Computed values

| Formula | Symmetry | Case | Method | Result |
|---|---|---|---|---|
| LuCuS₂ (lutetium copper sulfide) | P3m1, No. 156 | - | r2SCAN | shear modulus 40 GPa; elastic modulus (E) 103 GPa |
| Sr3Sn4Se7 | C2 | start: r²SCAN | GW (G0W0 from r2SCAN) | computed band gap 1.45 eV |
| C15 ScIr₂ | - | - | r2SCAN | mass density 14.32 g/cm3; atomisation energy per atom 6.90 eV per atom; DOS(EF) 0.606 per eV per atom |
| 360 °C-grown SnSe + 35% SnS alloy (anion share 1, Ag dopant at 10^17 atoms/cm³) | - | - | VASP (PBEsol with hybrid band edges) | base-10 logarithm of the hole concentration per cm³ 18.46; log₁₀ of the concentration of compensating charges in cm⁻³ 12.63; log₁₀(solubility/cm⁻³) 18.59; dopant supersaturation -0.228 eV |
| +1.5%-strained H₃CO–Si(O)(O)–S–Si–H dimer structure | - | - | PBE | steric and strain contribution to the energy 0.44 eV per dimer; IE 4.32 eV |
| NaYS2 | R-3m | - | r2SCAN | net magnetization 0.00 μB per atom |
| B2 ZrNi(110) | - | no spin | r2SCAN | γ_surf 1.50 J/m^2 |
| Ce-doped {Ca₁₀Y₂}[Al₃Sc₃Mg₂](Si₁₂)O₄₈ | - | - | ΔSCF with PBEsol | emission energy 2.318 eV |
| BaY₂BeO₅ (barium yttrium beryllium oxide) | I4/mcm, No. 140 | - | TASK | computed smallest vertical gap minus fundamental gap at the TASK level 0.04 eV |
| Si, doped with 10^19.85 cm⁻³ Ga, grown at 900 °C | - | - | VASP (PBEsol with hybrid band edges) | base-10 logarithm of the hole concentration per cm³ 19.85; log₁₀ of the concentration of compensating charges in cm⁻³ 16.13; log₁₀(solubility/cm⁻³) 19.47; dopant supersaturation 0.179 eV |
| intermetallic Ba₄Pd₁₁Cd₂(001) | C2/m, No. 12 | - | r2SCAN | γ_surf 0.35 J/m^2 |
| Ca3TlN | Pm-3m | neutral N vacancy | r2SCAN+rVV10 | total magnetic moment difference (cell with one vacancy minus perfect cell) 0.00 Bohr magnetons |
| Pd grown on Rh(100) at 440 K with a deposition rate of 0.5 ML/s | - | - | VASP (PBE) | terrace migration barrier 0.694 eV; step-edge descent barrier 0.729 eV; log10 of the island density in cm⁻² 12.53; relative exposed seed area (1 ML deposited) 16.3 %; proportion of atoms entering the seed by place exchange 0.0 % |
| Mg₂Cu₂ZnGe (magnesium copper zinc germanide) | C2/m, No. 12 | - | r2SCAN | formation enthalpy -0.15 eV per atom |
| MoS2: monolayer MoS2 with 1 H added and 3 Mo removed, structure 7ae2af | - | - | Our DFT code (PBEsol) | ΔE vs. initial structure -2.20 eV |
| LuTa7Ru2 | P4/mmm | (001) surface, another cut | r2SCAN | WF 2.55 eV |